Calculated properties

Y2Zr2Ir4AlGa (space group C222) by r²SCAN (remark: doubtful: the cell and its end members may not have kept one structure) → energy of mixing from YZrIr2Al and YZrIr2Ga in the I-4m2 structure 0.944 meV/atom